[r²SCAN+rVV10] SrLu₂O₄ (space group #63) (remark: doubtful: it includes the strain energy of another functional's geometry): formation energy = -3.67 eV atom⁻¹
[MACE-MPA-0 (machine-learned potential)] LuScTa₂O₈ (space group #5): formation energy = -3.38 eV atom⁻¹
[DFT-r2SCAN] NaAlSnSe4 (space group I-4): formation energy = -0.87 eV atom⁻¹
[DFT-PBEsol] YTiRh₂ (space group #123): formation energy = -0.75 eV atom⁻¹
[DFT-r2SCAN] ordered LiSn₀.₅Ge₀.₅S₂ (space group #121): formation energy = -0.88 eV atom⁻¹
[DFT (LDA)] NbWSiC₃ (space group #156): formation energy = 0.24 eV atom⁻¹
[SCAN] LiSrSb (space group #129) (remark: doubtful: it includes the strain energy of another functional's geometry): formation energy = -1.05 eV atom⁻¹
[rMS-RPBEl] ordered Cs₀.₅Rb₀.₅KZnO₂ (space group #38): formation energy = -1.15 eV atom⁻¹
[BLYP] ZrTiRh (space group #129): formation energy = -0.59 eV atom⁻¹
[WC] BaSrPtGe (space group #160): formation energy = -0.70 eV atom⁻¹
[rVV10] AgGaSnO₄ (space group #82): formation energy = -1.31 eV atom⁻¹
[OFR2] Cs2RbKH4 (space group Cmmm): formation energy = -0.22 eV atom⁻¹
[TM] Y3PdAg2 (space group P4/mmm): formation energy = -0.44 eV atom⁻¹
[r²SCAN+SOC] KAgC₂ (space group #123): formation energy = 0.26 eV atom⁻¹
[PET-OMAD-S (machine-learned potential)] ZrNb₂Al (space group #123): formation energy = -0.07 eV atom⁻¹
[DFT-PBEsol] tetragonal double perovskite Sr₂ZnWO₆: formation energy = -2.54 eV atom⁻¹
[optB86b-vdW] HfTa₅N₆ (space group #187): formation energy = -1.38 eV atom⁻¹
[DFT-r2SCAN] ordered Cs₁.₅Rb₀.₅CuP (space group #6): formation energy = -0.40 eV atom⁻¹
[DFT-HSE06] SrLaRu (space group Cmcm): formation energy = -0.03 eV atom⁻¹
[DFT-HSE06] K2LiBi (space group Cmcm): formation energy = -0.50 eV atom⁻¹
[r²SCAN+rVV10] CuPtF₆ (space group #148): formation energy = -1.65 eV atom⁻¹
[DFT-HSE06] W₂CuNi (space group #25): formation energy = 0.35 eV atom⁻¹
[DFT-HSE06] Ca2SbBr (space group P4/mmm) (remark: doubtful: it includes the strain energy of another functional's geometry): formation energy = -1.52 eV atom⁻¹
[DFT-HSE06] HfZrCS (space group #160): formation energy = -1.51 eV atom⁻¹